## Li3Sn in R-3m
derived from the RPA on formation and cohesion (on PBEsol's orbitals) results
RPA formation energy per Li atom: -0.58 eV

## Li2NiGe in F-43m
derived from the RPA on formation and cohesion (on PBEsol's orbitals) results
RPA formation energy per Li atom: -0.70 eV

## Heusler LiNi2Ge
derived from the RPA on formation and cohesion (on PBEsol's orbitals) results
RPA formation energy per Li atom: -1.38 eV